Calculated properties

Within DD-PBE0 on HSE06 geometries, a complex of an O vacancy and Ti at the Mg position in MgO (charge -1, spin 3/2, about C4v symmetry, nucleus: Ti with 5 O at 2.23 to 2.36 Å, part of the defect and with the most spin) (remark: transition-metal guests' couplings missed their lab check; the orbital term is left out, and may be large) is found to have an axial ⁴⁷Ti hyperfine coupling b (A∥ = a + 2b) of 1.20 MHz. Within RPBE//r²SCAN+rVV10, the reaction HI(g) → I(surface) + 1/2 H2(g) on I/Rh(100) with 13.9 I atoms nm⁻² adsorbed on the originally clean surface (1.15 nm² cell) (remark: r2SCAN+rVV10 missed its lab check; a rebuilt layer, which a real surface needn't reach; r2SCAN+rVV10's magnetism here may be an artefact) is found to have a mean reaction energy (from zero up to this coverage) of -0.61 eV. an adatom of Au on free-standing monolayer WS2 (2H) under 2% biaxial tension was studied in rev-vdW-DF2 (remark: not checked against measurements), where its formation energy when neutral (from fcc Au) equals 2.53 eV. Zn2SnO4 (P4122) with Mo on 12.5% of the Sn sites (1.5×10²¹ cm⁻³) (periodic array of neutral dopants, at the undoped r2SCAN lattice, no spin-orbit coupling) was studied in HSE06 on r²SCAN geometries (remark: not checked against measurements), where its theoretical mean energy of the majority-spin Mo d level in the gap (above the valence band edge) equals 1.79 eV, its theoretical bottom of the majority-spin Mo d level in the gap (above the valence band edge) equals 1.70 eV, its theoretical top of the majority-spin Mo d level in the gap (above the valence band edge) equals 1.88 eV, its filling of the majority-spin Mo d level in the gap equals 100 % and its share on Mo of the majority-spin Mo d level in the gap equals 71 %.